Task: estimate the r2SCAN result for FeOCl·2H2O (No. 1).
Answer: V/N 10.6 Å3/atom

Task: estimate the PBE result for CsInF4 (No. 123).
Answer: calculated energy gap 4.26 eV

Q: What does PBE give for ZrNCl3 (No. 71)?
A: The calculated energy gap is 1.91 eV.

Task: estimate the r2SCAN+U result for VF5 (C2221).
Answer: mass per unit volume 3.02 g cm⁻³

Task: estimate the LDA result for Mn2RhO6 (No. 12).
Answer: E_f -1.64 eV atom⁻¹

Q: What does r2SCAN give for CaSn2 (No. 164)?
A: The V/N is 30.4 Å3/atom.

Q: What does r2SCAN give for LaYNi2C4 (Amm2)?
A: The V/N is 13.0 Å3/atom.

Task: estimate the r2SCAN+U result for Cr2TeO6 (No. 136).
Answer: current spin polarization P (maximized over direction) 0.0 %, max. AM spin splitting 0.00 eV, avg. altermagnetic splitting ΔE_avg 0.000 eV and energy by which the lowest altermagnetic ordering is favored over its best non-AM competitor -7.8 meV per magnetic atom